Calculated properties

Within PW91, zinc monoselenide (-0.5% (001) biaxial strain) is found to have a calculated Eg of 1.12 eV. As measured, unstrained ZnSe (zincblende, F-43m) has a band gap of 2.82 eV (direct). Within PBE+D3(BJ), magnesium zinc oxide (MgZnO₂) (R-3m, no. 166) (remark: doubtful: it includes the strain energy of another functional's geometry) is found to have a formation energy of -2.08 eV per atom. Within LDA, tantalum germanide (TaGe) (F-43m, no. 216) is found to have a DOS(EF) of 0.827 states/eV per atom and an average Fermi velocity of 3.896 10⁵ m/s. Within optB86b-vdW, intermetallic RhCo (R-3m, no. 166) is found to have a net magnetic moment μ of 0.00 Bohr magnetons per atom.